Calculated properties

According to DFT-r2SCAN, CoCu4Ni2 (No. 166) has a rigidity modulus of 74 GPa and a Young modulus of 197 GPa.